Compound  Symmetry  System  Method  Remark  Surface formation energy [J m-2]
SrRhAs  P213  (001) facet, thickness t = 9.7 Å  DFT (PBEsol)  -  1.07
HfAgGe2  P4/nmm  (101) facet, thickness t = 10.7 Å  SevenNet-l3i5 (machine-learned potential)  -  1.22
Cu2GeSe3  Cmc21  (100) facet, thickness t = 11.7 Å  r2SCAN meta-GGA  -  0.25
YIrZn  Cmcm  (100) facet, thickness t = 8.3 Å  DFT-LDA  doubtful: it includes the strain energy of another functional's geometry  1.93
Ga3AlN4  Cm  (010) facet, thickness t = 4.7 Å  r2SCAN meta-GGA  -  2.19
CsLiZrF6  P312  (11-20) facet, thickness t = 5.5 Å  HSE06 hybrid DFT  -  0.17
Ta2Pd  Fmmm  (010) surface, 12.8 Å film  rev-vdW-DF2  doubtful: it includes the strain energy of another functional's geometry  2.59
Cd2Hg3S2Te3  R3m  (11-20) facet, thickness t = 8.8 Å  r2SCAN meta-GGA  -  0.15